Crystal, Space group, System, Method, Remark, Substitutional energy [eV]
Hg3Cd5Se4Te4, Pm, "Zn_{Hg} defect (site 1 of 3), 1 in 6", GAM, doubtful: it includes the strain energy of another functional's geometry, -0.66
ZnCuAgGeTe4, I-4, "Ga_{Zn} defect, 1 in 5", r2SCAN+SOC, doubtful: it includes the strain energy of another functional's geometry, 0.50
ZrNiAl, P-62m, "Sc substituting for Zr, 1 in 9", PET-OMAD-S (machine-learned potential), -, -0.01
majindeite (Mo3Mg2O8), -, "Sc_{Mo} defect, 1 in 6", PBEsol, doubtful: this method may have relaxed the cell to another structure than the given one, -2.89
GaIrBa2N, P4/mmm, "Cs_{Ba} defect, 1 in 12", PET-MAD-S 1.6 (machine-learned potential), -, 1.84
Al3CuAg2W2, P4mm, "Ti_{W} defect (next to 4 Ag, 4 Al and 4 Cu), 1 in 8", PBEsol, -, -1.49
ZrIrRhIn, I-4m2, "Cu substituting for Ir, 1 in 8", optB88-vdW, doubtful: it includes the strain energy of another functional's geometry, 1.33
Zr5Te6, P-3m1, "Ru substituting for Zr (site 1 of 4), 1 in 15", HSE06, doubtful: it includes the strain energy of another functional's geometry, 3.43